Computed values

formula & space group & case & functional & remark & result \\
\hline
Hf0.5Zr0.5O2 (polar orthorhombic, Pca2_1) with Y on 6.25% of cation sites and O-site vacancies of which 1.56% of O sites are compensating and 1.56% uncompensated & - & fully relaxed, one Hf15Zr15Y2O62 SQS, uniform switching through the tetragonal P4_2/nmc structure & r2SCAN+rVV10 & not checked against measurements & relative energy of the reversed state (initial state = 0, dopants not redistributed) 13.2 meV per formula unit; c-axis spontaneous polarization, half the polarization change on switching 47.6 μC/cm2 \\
NaPt3O4 & Pm-3n, no. 223 & r2SCAN-relaxed structure & r2SCAN + Boltzmann transport with a constant mean free path & not checked against measurements & transverse orbital magnetoresistance Δρ/ρ at Bλ = 100 T nm (averaged over three axes) 1.4 %; transverse orbital magnetoresistance Δρ/ρ at Bλ = 1000 T nm (averaged over three axes) 32 %; orbital Δρ_∥/ρ_0 averaged over three axes at Bℓ = 100 T·nm 0.17 %; orbital Δρ_∥/ρ_0 averaged over three axes at Bℓ = 1000 T·nm 1.9 % \\
pristine Cu(111) & - & trimethoxy(phenyl)silane adsorbed, 1.48 nm² supercell & RPBE//r2SCAN+rVV10 & not checked against measurements & adsorption energy of the intact molecule, negative when bound 1.74 eV \\
surface reaction AlHBr_ads → AlBr_ads + H_ads on single-crystal W(110) & - & - & rev-vdW-DF2 & - & d(Al–H) at the transition state for the bond being cleaved 2.00 Å; magnitude of the TS imaginary frequency with the slab atoms held fixed 314 cm^-1; net adsorbate charge at the transition state from Bader analysis -0.29 e; E_ZPE(TS) − E_ZPE(IS) -0.06 eV \\
the gas-phase dissociative electron attachment e⁻ + MoH2F3 → MoH2F2 + F⁻ & - & - & B2GP-PLYP-D3(BJ)//ωB97X-D3(BJ) & not checked against measurements; a ground state's spin is unsure & 0 K thermochemical limit for the reaction 0.98 eV \\
bixbyite In2O3 & Ia-3, no. 206 & Pt replacing In, charge +1, on the In site with 6 O at 2.18 Å, atom: In with 6 O at 2.12 to 2.22 Å, 3.8 Å from the defect & PBEsol ΔSCF on r2SCAN geometries & such values missed their lab check, which had only other elements & In 3d XPS chemical shift vs. the equivalent site in the defect-free crystal 0.34 eV; In 3d core-level binding energy shift relative to the average over In sites in the perfect crystal 0.35 eV \\
Ni2B & I4/mcm & (100) top surface, current along [001], single crystal with fully diffuse surfaces & r2SCAN + a Boltzmann size-effect model & not checked against measurements; its bulk resistivity comes from a calculation that missed its lab check & 295 K resistivity of a 5 nm-thick film 10.6 μΩ cm; 295 K resistivity of a 10 nm-thick film 8.45 μΩ cm; 295 K resistivity of a 20 nm-thick film 7.27 μΩ cm \\
Si4O5N2/Si(001) & - & Si dangling bond (backed by three Si, a model of the Pb1 centre) with added O near the interface, 1.1 angstroms inside the silicon from interface 2 & HISS & one site in one model; a metastable level in HSE06; a lower structure may be missing; the passivant also bonds to other atoms; a nearby site is lower; a lower state of another sort isn't counted; includes a wider rearrangement of the stack; the same calculation in HSE06 missed its lab check & thermodynamic transition level ε(+1/0) relative to the Si valence band maximum 0.34 eV; thermodynamic transition level ε(0/-1) relative to the Si valence band maximum 0.11 eV \\